We ran HSE06 on r²SCAN geometries on a Zn atom (bonded to 3 O at 1.90 to 1.95 Å) in a-InGaZnO$_{4}$ cooled at a rate of 270 × 10¹² K/s (undefected host, quenched structure no. 4) (remark: such values missed their lab check; a learned potential made the glass) and found that its ⁶⁷Zn NQCC (C_Q) is 50.5 MHz.